Compound; Symmetry; Case; Functional; RMS displacement of Sn along one axis at 298 K (r2SCAN+rVV10) [Å]
Re3SnAs6; R-3m; element: Sn; r²SCAN+rVV10, harmonic; 0.063